PET-OMat-S+D3(BJ) (machine-learned potential) predicts that As2 Cd1 Pb1 (I-42d, No. 122) (remark: without LO-TO splitting) has a highest Γ-point phonon frequency of 199 cm⁻¹.

r²SCAN gives Rb2ThAu2Se4 (C2/m) (on the lattice of Rb2ThAu2Te4) (remark: without LO-TO splitting) a highest Γ-point phonon frequency of 175 cm⁻¹.

GGA-PBEsol gives elpasolite caesium lithium yttrium chloride (Fm-3m, No. 225) (remark: without LO-TO splitting) a highest Γ-point phonon frequency of 281 cm⁻¹.

GGA-PBEsol predicts that C1 Ca1 Ge1 (P4/nmm, No. 129) (remark: without LO-TO splitting) has a highest Γ-point phonon frequency of 767 cm⁻¹.

GGA-PBEsol predicts that wurtzite-derived Zn2PN3 (remark: without LO-TO splitting) has a highest Γ-point phonon frequency of 972 cm⁻¹.

MACE-MPA-0 (machine-learned potential) predicts that Cu1 Fe2 Ru1 Si4 Sr2 (C222, No. 21) (remark: without LO-TO splitting) has a highest Γ-point phonon frequency of 339 cm⁻¹.

SevenNet-l3i5 (machine-learned potential) gives Rb2PbF2Cl2 (I4/mmm) (on the lattice of Cs2PbF2Cl2) (remark: without LO-TO splitting) a highest Γ-point phonon frequency of 184 cm⁻¹.

HISS predicts that Rh2 Ta1 Zr1 (P4/mmm, No. 123) (remark: without LO-TO splitting) has a highest Γ-point phonon frequency of 189 cm⁻¹.

PET-MAD-S 1.6+D3(BJ) (machine-learned potential) predicts that Al4 Ga4 Se7 Te1 (P3m1, No. 156) (ε_[11-20] = -2%, uniaxial) (remark: without LO-TO splitting) has a highest Γ-point phonon frequency of 443 cm⁻¹.

r²SCAN gives As1 Ba4 Br1 Se2 (P2/m, No. 10) (keeping the Ba4AsSe2Cl lattice) (remark: without LO-TO splitting) a highest Γ-point phonon frequency of 145 cm⁻¹.

PET-OMat-S+D3(BJ) (machine-learned potential) gives Al1 Ga3 Sb4 (Pm, No. 6) (remark: without LO-TO splitting) a highest Γ-point phonon frequency of 316 cm⁻¹.

r²SCAN gives GaAl4Sb3As2 (R3m) (remark: without LO-TO splitting) a highest Γ-point phonon frequency of 367 cm⁻¹.

GGA-PBEsol gives Hf1 Mg1 Sc2 (P4/mmm, No. 123) (remark: without LO-TO splitting) a highest Γ-point phonon frequency of 241 cm⁻¹.

LDA gives Li4ZnN2 (R-3m) (remark: without LO-TO splitting) a highest Γ-point phonon frequency of 732 cm⁻¹.

HSE predicts that La1 Mn2 Os2 P4 Y1 (C222, No. 21) (remark: without LO-TO splitting) has a highest Γ-point phonon frequency of 488 cm⁻¹.

MACE-MPA-0 (machine-learned potential) gives Ag1 Ca1 Si2 Zn1 (I-4m2, No. 119) (remark: without LO-TO splitting) a highest Γ-point phonon frequency of 430 cm⁻¹.

HSE predicts that Hf2 O1 Ti2 (P4/mmm, No. 123) (ε_[110] = +2%, uniaxial) (remark: without LO-TO splitting) has a highest Γ-point phonon frequency of 489 cm⁻¹.

GGA-PBEsol predicts that Ag1 Li1 Pd6 Pt4 (I4/mmm, No. 139) (remark: without LO-TO splitting) has a highest Γ-point phonon frequency of 347 cm⁻¹.

r2SCAN+rVV10 gives epsilon-molybdic anhydride ((001) in-plane biaxial strain of +4.5%, no out-of-plane cell relaxation) (remark: without LO-TO splitting) a highest Γ-point phonon frequency of 1038 cm⁻¹. As measured, unstrained MoO3 (Pnma) has a highest zone-centre phonon of 996 cm⁻¹ (298 K, b_u Mo-O1 stretch, infrared spectroscopy).

HSE predicts that BaFe2PAs (I4mm) (remark: without LO-TO splitting) has a highest Γ-point phonon frequency of 431 cm⁻¹.

GGA-PBEsol predicts that MgTi5 (P-6m2) (at 15 GPa) (remark: without LO-TO splitting) has a highest Γ-point phonon frequency of 337 cm⁻¹.

HSE gives Cd1 Pd3 (Pm-3m, No. 221) (remark: without LO-TO splitting) a highest Γ-point phonon frequency of 196 cm⁻¹.

GGA-PBEsol gives Na2La4Ta2S11O (P1) (at 6 GPa) (remark: without LO-TO splitting) a highest Γ-point phonon frequency of 607 cm⁻¹.

GGA-PBEsol predicts that Be1 Ge1 Hg1 S4 (I-4, No. 82) (keeping the BeHgGeSe4 lattice) (remark: without LO-TO splitting) has a highest Γ-point phonon frequency of 467 cm⁻¹.